First-principles data

TiRu2 (Fd-3m), cell parameters taken from TiCo2 by SevenNet-0 (machine-learned potential) → lowest zone-centre optic mode frequency (negative when imaginary) -117.1 1/cm
InGa2P2As (I-4m2), external pressure of 2 GPa by r²SCAN → lowest zone-centre optic mode frequency (negative when imaginary) 73.60 1/cm, mean phonon thermal conductivity κ_ph at a temperature of 300 K 38.66 W/(m K), κ_L perpendicular to c at 300 K 41.87 W/(m K), mean phonon thermal conductivity κ_ph at 300 K, excluding phonon-isotope scattering 39.47 W/(m K)